Calculated properties

We ran r2SCAN on HfPtGa (Pnma, #62) and found that its heat of formation is -0.98 eV per atom.
We ran r2SCAN on Sr3NpO6 (R-3) and found that its heat of formation is -3.26 eV per atom. In experiments on Sr3NpO6 (phase not stated), the formation enthalpy is -3125.8 kJ/mol (single crystal, 298 K).
When Cd₂SnSiP₄ (I-4, #82) is calculated with r2SCAN, the heat of formation is -0.23 eV per atom.
When CuZn2GaTe4 (I-4) is calculated with HSE06+D3, the heat of formation is -0.43 eV per atom.